Calculated properties

Ti2Rh3Al in P-3m1 | r2SCAN | absorption of a small sphere in water (400 to 700 nm) 10 μm²/μm³ | absorption of a small sphere in water (700 to 1350 nm) 5.6 μm²/μm³
YZnGe2 in I4/mmm | r2SCAN | absorption of a small sphere in water (400 to 700 nm) 14 μm²/μm³ | absorption of a small sphere in water (700 to 1350 nm) 5.8 μm²/μm³
Hf2AlBi3 in P-4m2 | r2SCAN | absorption of a small sphere in water (400 to 700 nm) 8.9 μm²/μm³ | absorption of a small sphere in water (700 to 1350 nm) 5.3 μm²/μm³
Ba2Au5Ga5 in Amm2 | r2SCAN | absorption of a small sphere in water (400 to 700 nm) 15 μm²/μm³ | absorption of a small sphere in water (700 to 1350 nm) 4.3 μm²/μm³
Ba2Bi3 in Immm | r2SCAN+rVV10 | absorption of a small sphere in water (400 to 700 nm) 14 μm²/μm³ | absorption of a small sphere in water (700 to 1350 nm) 3.3 μm²/μm³
KAu4Sn6 in Fddd | r2SCAN | absorption of a small sphere in water (400 to 700 nm) 14 μm²/μm³ | absorption of a small sphere in water (700 to 1350 nm) 3.8 μm²/μm³
La2Os2Ge2C in C2/m | r2SCAN | absorption of a small sphere in water (400 to 700 nm) 12 μm²/μm³ | absorption of a small sphere in water (700 to 1350 nm) 5.6 μm²/μm³
CaScNi4 in F-43m | r2SCAN | absorption of a small sphere in water (400 to 700 nm) 18 μm²/μm³ | absorption of a small sphere in water (700 to 1350 nm) 4.5 μm²/μm³
Sr2Ag3Au in Fmmm | r2SCAN | absorption of a small sphere in water (400 to 700 nm) 30 μm²/μm³ | absorption of a small sphere in water (700 to 1350 nm) 10 μm²/μm³
Sc2Ni5B4 in C2 | r2SCAN | absorption of a small sphere in water (400 to 700 nm) 18 μm²/μm³ | absorption of a small sphere in water (700 to 1350 nm) 5.7 μm²/μm³
CaAu2Sn2 in P4/nmm | r2SCAN | absorption of a small sphere in water (400 to 700 nm) 18 μm²/μm³ | absorption of a small sphere in water (700 to 1350 nm) 6.6 μm²/μm³
Ca3CuAl3 in C2/m | r2SCAN | absorption of a small sphere in water (400 to 700 nm) 30 μm²/μm³ | absorption of a small sphere in water (700 to 1350 nm) 5.0 μm²/μm³
CaSc3S4 in Cmmm | r2SCAN | absorption of a small sphere in water (400 to 700 nm) 38 μm²/μm³ | absorption of a small sphere in water (700 to 1350 nm) 12 μm²/μm³
LaAgSn in Pnma | r2SCAN | absorption of a small sphere in water (400 to 700 nm) 16 μm²/μm³ | absorption of a small sphere in water (700 to 1350 nm) 4.2 μm²/μm³
Ta3WTe2S6 in Imm2 | r2SCAN+rVV10 | absorption of a small sphere in water (400 to 700 nm) 6.3 μm²/μm³ | absorption of a small sphere in water (700 to 1350 nm) 6.1 μm²/μm³
Sc8AsSe3S4 in R-3m | r2SCAN | absorption of a small sphere in water (400 to 700 nm) 30 μm²/μm³ | absorption of a small sphere in water (700 to 1350 nm) 10 μm²/μm³